[r2SCAN+rVV10] hydroxylated monoclinic HfO2(-111), with 2.3 terminal OH and 2.3 bridging OH per nm², etch step *Hf + *OH + HCl(g) → *Hf-Cl + H2O(g) (HCl turning OH into H2O), 1.31 nm² cell (remark: not checked against measurements; a barrierless path may exist; a better way to the gas may need less; a lower path may exist; other bonds change too): overall barrier (largest rise from any state to a later one, desorption included) = 3.06 eV
[r2SCAN+rVV10] W adatom on W(1 ML)/Ru(0001), pseudomorphic (remark: this method missed its lab check on metal adatoms; the added element's arrangement is assumed): adsorption energy from the free atom (negative if bound) = -6.934 eV
[transition-state theory on ωB97M-V//r2SCAN+rVV10 with a CCSD(T) cluster correction] (0001) surface of β-Si3N4 covered by 6.0 NH2 and 6.0 NH per nm², reaction N-BCl2* + N2H4 → N-BCl(NHNH2)* + HCl (co-reactant's ligand exchange; following N-H* + BCl3 → N-BCl2* + HCl; the grafted B is bonded to one NH of the surface), surface cell area 1.50 nm² (remark: r2SCAN+rVV10 missed its lab check on barriers; the products lie above the transition state): log10 of the rate of crossing the barrier in s⁻¹ (from the gas at 1 Torr, per free site, 200 °C) = 4.5, log10 of the rate of crossing the barrier in s⁻¹ (from the gas at 1 Torr, per free site, 300 °C) = 3.8, log10 of the rate of crossing the barrier in s⁻¹ (from the gas at 1 Torr, per free site, 400 °C) = 3.3, log10 of the rate constant of crossing the barrier in s⁻¹ (from the adsorbed state, 100 °C) = 4.3, log10 of the rate constant of crossing the barrier in s⁻¹ (from the adsorbed state, 200 °C) = 6.1, log10 of the rate constant of crossing the barrier in s⁻¹ (from the adsorbed state, 300 °C) = 7.4
[rev-vdW-DF2] CHCHC adsorbed on Rh(111): shortest bond from adsorbate C to surface Rh = 1.94 Å, longest C-C bond length within the adsorbate = 1.44 Å, C-H bond length within the adsorbate = 1.10 Å
[r2SCAN on HSE06 geometries] quartz (SiO2) (P3_221, #154), (C_O + N_O) complex, charge 0, spin 1/2, about C1 symmetry, nucleus: Si with 3 O at 1.62 to 1.64 Å and 1 C at 1.86 Å, 1.86 Å from the atom with the most spin (remark: the isotropic part lacks core polarization): isotropic ²⁹Si hyperfine coupling a = 47.0 MHz, axial ²⁹Si hyperfine coupling b (A∥ = a + 2b) = -1.74 MHz
[ωB97M-V/SMD//B3LYP-D4] the aqueous cleavage of the Al-O bond of Al(OH)2(H2O)-OSi(OH)3 (a cluster model of a silicate of Al) by HF, 3 further explicit waters, etchant at 1 mol/L, a path on which the metal first binds the new group (remark: this method missed its lab check; the change with temperature is unreliable; the metal has fewer neighbors than in many solids, so may react far more easily than its film; the metal may hold too few waters; ωB97M-V's barriers on metals are below measured ones; forms with a further bridge, which can be much lower, were left out): Gibbs energy barrier at 80 °C (largest rise from the reactants or any minimum reached first) = 42.6 kJ/mol, log10 of the Eyring rate per bond in s⁻¹ (80 °C, 1 mol/L of etchant) = 6.6
[LC-ωPBE-D3(BJ)/SMD//B3LYP-D4] aqueous cleavage of the Si-N bond of Si(OH)2-NH in the ring Si(OH)2NH(SiH2NH)2 (a cluster model of silicon nitride) by water, 3 additional explicit water molecules, pure water, direct pathway without an adduct (remark: this method missed its lab check; the change with temperature is unreliable; ωB97M-V's Si-N barriers are far below those from measured etch rates): log10 of the Eyring rate per bond in s⁻¹ (80 °C, in pure water) = -2.5, log10 of the Eyring rate per bond in s⁻¹ (160 °C, in pure water) = -1.2
[r2SCAN+rVV10] wurtzite GaN co-doped with Zn (6.25% of cation sites) and W (2.08% of cation sites), no applied stress, one SQS realization with cell contents Ga44Zn3WN48: mean Born effective charge of Ga (perpendicular to c) = 2.67 e, mean Born effective charge of Ga (along c) = 2.79 e, mean Born effective charge of Zn (perpendicular to c) = 1.91 e, mean Born effective charge of Zn (along c) = 2.01 e, mean Born effective charge of W (perpendicular to c) = 3.36 e, mean Born effective charge of W (along c) = 4.48 e
[DFT (LDA)] perovskite-phase BaTiO3, (001) film at +3% biaxial strain, space group Amm2 (remark: not checked against measurements): calculated band gap = 2.31 eV
[HSE06 + Boltzmann transport with a constant mean free path] ScOs2 (P6_3/mmc, #194), r²SCAN geometry (remark: the same calculation in r2SCAN missed its lab check; so anisotropic that a polycrystal's value can lie far from the mean): apparent carrier density from the size of the mean Hall coefficient at 295 K = 20.2 ×10²² cm⁻³, Hall mobility at 295 K per nm of mean free path = 0.266 cm²/(V s)
[PBEsol ΔSCF on r2SCAN geometries] zinc-blende SiGe (F-43m, #216), point defect S_Si, an ordered alloy, charge 0, atom: Si with 4 Ge at 2.39 to 2.41 Å, 3.9 Å from the defect (remark: such values missed their lab check; one k-point can split like atoms by about 0.3 eV; the frozen core may make Si's shifts 10 to 20% too large): core-level Si 2p binding-energy shift (relative to the perfect crystal) = 0.08 eV
[DFT-PBEsol] P21/c Hf0.5Zr0.5O2 with 9.38% of the cations replaced by Ce, no applied stress, one SQS realization with cell contents Zr15Hf14Ce3O64: shortest edge of the pseudocubic cell = 5.161 Å, middle edge of the pseudocubic cell = 5.218 Å, longest edge of the pseudocubic cell = 5.328 Å
[HSE06 ΔSCF on r2SCAN geometries] amorphous In-Ga-Zn oxide (In:Ga:Zn = 1:3:6), Ga atom (neighbours O at 1.82, 1.84, 1.85 and 1.89 Å; nearest metal Zn at 2.85 Å; 2.38 Å from the defect) at interstitial H (charge +1; as a hydroxyl; nearest metals Ga at 2.4 Å, Zn at 2.4 Å, Ga at 2.6 Å, In at 2.9 Å and Ga at 3.1 Å) (remark: not checked against measurements; a learned potential made the glass; without the cell's charged background, about 0.2 eV higher per unit of positive charge): core-level Ga 2p binding-energy shift (relative to its element's mean in the defect-free film) = 0.04 eV
[B3LYP-D4/C-PCM] second transition state for cleavage of the Ge–Si bond in the SiGe cluster model Ge(SiH3)(OH)2-SiH3 by HF2⁻ in water, 4 further explicit waters, etchant at 1 mol/L, direct path with no adduct; at this point: 2 H transfers: Ge-Si distance (bond to the leaving group) = 4.097 Å, magnitude of the imaginary frequency = 894 cm-1
[r2SCAN+rVV10] polar orthorhombic (Pca21) Hf0.5Zr0.5O2 with Sr on 3.12% of the cation sites and compensating vacancies on 1.56% of the O sites, (001) film at +2% biaxial strain, one quasi-random Zr16Hf15SrO63 cell (remark: not checked against measurements): calculated band gap (counting any defect levels) = 3.92 eV
[r2SCAN+rVV10] (3-aminopropyl)triethoxysilane adsorbed on bare α-MoO3(010), intact molecule, surface coverage 0.77 nm^-2: deformation energy of the surface = 1.63 eV, deformation energy of the adsorbate = 0.11 eV, interaction energy of the deformed adsorbate and surface = -2.63 eV, nonlocal dispersion term of the adsorption energy = -0.57 eV
[transition-state theory with Eckart tunneling on PBE0-D3(BJ)//ωB97X-D3(BJ)] the gas-phase ligand exchange MoF6 + SiH2Cl2 → MoClF5 + SiH2ClF (remark: not checked against measurements): log10 of the rate constant in cm³ molecule⁻¹ s⁻¹ (100 °C, high-pressure limit) = -30.0, log10 of the rate constant in cm³ molecule⁻¹ s⁻¹ (200 °C, high-pressure limit) = -26.8, log10 of the rate constant in cm³ molecule⁻¹ s⁻¹ (300 °C, high-pressure limit) = -24.7, log10 of the rate constant in cm³ molecule⁻¹ s⁻¹ (400 °C, high-pressure limit) = -23.1
[DFT (r2SCAN)] a regular O atom near the interface of amorphous Al2O3 on β-Ga2O3(-201), 1.0 Å into the amorphous Al2O3 from interface 2, total charge +1, reaction: O-H → H on another O, sought towards the channel's middle (remark: one path at one site in one model; not checked against measurements): forward barrier = 0.80 eV, reverse barrier = 0.50 eV, reaction energy (final less initial state) = 0.30 eV
[ωB97M-V//ωB97X-D3(BJ)] gas-phase formation of Al(C2H5)2(SiH3) and C2H6 from Al(C2H5)3 and SiH4 by silylation (remark: not checked against measurements): activation enthalpy at 298 K (from separated reactants, singlet path) = 122.1 kJ/mol
[optB88-vdW//r2SCAN+rVV10] Si(100)-(2×1):Cl with one Cl per dimer atom, reaction Cl* + Si2H6 → SiH3* + SiH3Cl, 1.18 nm² surface unit cell (remark: r2SCAN+rVV10 missed its lab check on barriers; a higher saddle may lie on the way; a lower, reacted state exists; the saddle covers only part of the step): activation barrier (from the adsorbed state) = 2.31 eV
[PBE0-D3(BJ)//ωB97X-D3(BJ)] gas-phase dissociative electron attachment e⁻ + TeH(NMe2) → TeH⁻ + NMe2 (remark: not checked against measurements): thermochemical threshold energy at 0 K = -0.40 eV
[rev-vdW-DF2//r2SCAN+rVV10] Cu native-oxide surrogate, Cu2O(100) with 5.6 bridging OH per square nanometer, reaction O-H* + SiMe3(NMe2) → O-SiMe3* + HNMe2 (SiMe3(NMe2) = (dimethylamino)trimethylsilane), 1.43 nm² surface unit cell (remark: r2SCAN+rVV10 missed its lab check on barriers): activation barrier (from the adsorbed state) = 0.76 eV, transition-state energy (relative to the separated reactants) = -0.08 eV
[HSE06 on r2SCAN+rVV10 geometries] wurtzite AlN alloyed with In at 16.7% of the cation sites, (0001) film, -2% biaxial strain, one Al40In8N48 SQS, lowest-barrier unconstrained switching path found, 48 f.u.: calculated band gap (at the transition state) = 3.71 eV
[B2GP-PLYP-D3(BJ)//ωB97X-D3(BJ)] gas-phase dissociative electron attachment e⁻ + Zn(CH2SiMe3)Cl → ZnCl + CH2SiMe3⁻ (remark: not checked against measurements): thermochemical threshold energy at 0 K = 2.43 eV
[hybrid DFT (HSE06)] beta-MoSi2 (P6_222, #180), point defect As_i, chemical potentials referenced to the elemental phases (remark: an unsure finite-size correction; a lower state may be missing; not checked against measurements): formation energy with Fermi level in mid gap = 9.06 eV, most stable charge with Fermi level in mid gap = -1 e, formation energy with Fermi level at valence band top (charge -1) = 9.33 eV
[a collision-limit estimate on r2SCAN-D4//PBE0-D3(BJ)] gas-phase reaction TaCl5(py) → TaCl5 + pyridine, py: pyridine (remark: not checked against measurements): log10 of an upper bound on the high-pressure rate constant in s⁻¹ (200 °C) = 6.2, log10 of an upper bound on the high-pressure rate constant in s⁻¹ (300 °C) = 8.4, log10 of an upper bound on the high-pressure rate constant in s⁻¹ (400 °C) = 9.9
[r2SCAN with semicore states] amorphous 2:2:1 indium-gallium-zinc oxide, In atom (bonded to 5 O at 2.02 to 2.20 Å), no defects, quench #6 (remark: such values missed their lab check, which had only other elements; a learned potential made the glass): quadrupole coupling C_Q of ¹¹⁵In = 144 MHz
[ωB97M-V/SMD//B3LYP-D4] oxidative attack of aqueous H2O2, together with HF, on the Ge–Si bond of the SiGe model cluster Ge(SiH3)(OH)2-SiH3, 3 additional explicit water molecules, 1 M preassociated etchant, stepwise oxidation (remark: this method missed its lab check): electronic energy of the third intermediate relative to the separated reactants (with the bond broken and nothing in its place) = -57.5 kJ/mol, electronic energy of the fourth intermediate relative to the separated reactants (with the bond broken and nothing in its place) = -56.4 kJ/mol, electronic energy of the fifth transition state relative to the separated reactants (Ge-O forms and O-O breaks) = -6.3 kJ/mol, electronic energy of the product complex relative to the separated reactants = -503.1 kJ/mol
[RPBE + defect scattering theory] RuAl (Pm-3m, #221), point defect Ge_Ru (remark: not checked against measurements): residual resistivity in the dilute limit = 7.35 μΩ cm per at.%
[hybrid DFT (HSE06)] an adatom of Se on free-standing monolayer 2H-WSe2: most stable charge with Fermi level in mid gap = 0.00 e, only stable charge = 0.00 e
[ωB97M-V//ωB97X-D3(BJ)] gaseous Ir(CO)(N2), name: carbonyl(dinitrogen)iridium: Ir 5d share of the orbital emptied by vertical ionization = 48 %, Ir 6s share of the orbital emptied by vertical ionization = 48 %, root-mean-square radius of the orbital emptied by vertical ionization = 1.5 Å
[DFT (r2SCAN)] amorphous Ga-Zn oxide (Ga:Zn = 5:1), O atom (bonded to 1 Ga and 2 Zn; to 1 Ga and 3 Zn without the defect; 3.02 Å from the defect) at an O vacancy holding one H (charge +1; as H on metal; the missing O was bonded to 2 Ga and 2 Zn; nearest metals Ga at 1.9 Å, Zn at 2.0 Å, Zn at 2.3 Å, Ga at 2.4 Å and Ga at 3.2 Å) (remark: not checked against measurements; a learned potential made the glass; without the cell's charged background, about 0.2 eV higher per unit of positive charge; with the core hole its sign may differ): initial-state O 1s binding-energy shift (relative to its element's mean in the defect-free film) = -0.42 eV, initial-state O 1s binding-energy shift (relative to the same atom without the defect) = 0.03 eV